First-principles data

(101) YCo2B2 surface in I4/mmm, No. 139, slab thickness = 6.6 Å; PBE; mean nearest-neighbour distance: 2.106 Å; film thickness (nucleus to nucleus): 5.252 Å; shortest interatomic contact: 1.894 Å